Simulation summary

r2SCAN+rVV10 predicts that a gain peak (mostly the antisymmetric C-H stretch of CH2 bonded to two C; the lower in wavenumber of 2 such) in the infrared difference spectrum (after less before, reacting groups only, field normal to the surface, 20 cm-1 line width) of the step O-H* + Ir(MeCp)(chd) → O-Ir(chd)* + MeCpH (chd = 1,3-cyclohexadiene) on Q³ α-cristobalite SiO₂(101) surface (4.9 SiOH nm⁻²) (cell covering 1.6 square nanometres) (remark: such values missed their lab check in r2SCAN+rVV10; the product may have lower forms) has a harmonic frequency ω of 3062 cm-1.
rev-vdW-DF2 predicts that the band of the wag of SiH2 bonded to two Si (one mode per cell) at the reacting site after the step Si2H6(g) → Si2H5* + H* (at two neighbouring top atoms (bare Si and bare Si)) on Si(111) covered with hydrogen except at the reacting site (cell covering 1.2 square nanometres) (remark: the product may have lower forms) has a harmonic frequency ω of 682 cm-1.
DFT-PBEsol gives the band of the rock of NH2 bonded to Hf (one mode per cell) at the reacting site before the step N-HfCl(NH2)2* + NH3 → N-Hf(NH2)3* + HCl (earlier: HfCl4 binds at N-H and loses Cl as HCl, then NH3 replaces the grafted group's Cl with NH2, releasing HCl (twice)) on β-Si3N4(0001) with 6.0 NH2 and 6.0 NH per nm² (1.5 nm² cell) (remark: such values missed their lab check in r2SCAN+rVV10; less sure, as it couples to atoms that were held) a harmonic frequency ω of 631 cm-1.
rev-vdW-DF2 predicts that the band of the symmetric Ru-C stretch of CH3 bonded to three Ru (one mode per cell) at the reacting site before the step Me* + H* → CH4 (earlier: CH4 dissociates at a bond to H) on clean Ru(0001) surface (cell covering 1.0 square nanometres) (remark: such values missed their lab check in r2SCAN+rVV10) has a harmonic frequency ω of 379 cm-1.
DFT-PBEsol predicts that the band of the O-H stretch of hydrogen-bonded OH bonded to Ga and In (one mode per cell) at the reacting site before the step O-H* + O-SiMe2(NMe2)* → (O)2SiMe2* + HNMe2 (earlier: SiMe2(NMe2)2 binds at O-H and loses NMe2 as HNMe2) on amorphous InGaZnO4 with 6.9 OH per nm² (1.2 nm² cell) (remark: such values missed their lab check in r2SCAN+rVV10; one small patch, and a learned potential made the glass) has a harmonic frequency ω of 2142 cm-1.
r2SCAN+rVV10 predicts that a gain peak (mostly the antisymmetric deformation of CH3 bonded to Al) in the infrared difference spectrum (after less before, reacting groups only, field normal to the surface, 20 cm-1 line width) of the step AlMe3 → AlMe2* + Me* on clean Mo(110) surface (cell covering 1.1 square nanometres) (remark: such values missed their lab check in r2SCAN+rVV10; the product may have lower forms) has a harmonic frequency ω of 1425 cm-1.
DFT-PBEsol predicts that the band of the antisymmetric C-H stretch of CH3 bonded to C (2 modes per cell) at the reacting site after the step Ru(EtCp)2 → C14H17Ru* + H* (Ru(EtCp)2 dissociates at a C-H bond of an ethyl's CH3) on O/Ir(111) at θ = 1/4 ML, fcc hollow sites, (2×2) (cell covering 1.0 square nanometres) (remark: such values missed their lab check in r2SCAN+rVV10; the product may have lower forms) has an intensity-weighted average harmonic wavenumber of 3021 cm-1.
rev-vdW-DF2 gives the band of the antisymmetric stretch of H bonded to Hf and Si (the lower in wavenumber of 2 such; one mode per cell) at the reacting site after the step O-H* + SiH3(NSi2H6) → O-SiH3* + disilazane on hydroxylated (1̄11)-oriented monoclinic HfO₂ surface with 2.3 × 10¹⁴ terminal and 2.3 × 10¹⁴ bridging OH per cm² (cell covering 1.3 square nanometres) (remark: such values missed their lab check in r2SCAN+rVV10; the product may have lower forms) a harmonic frequency ω of 1438 cm-1.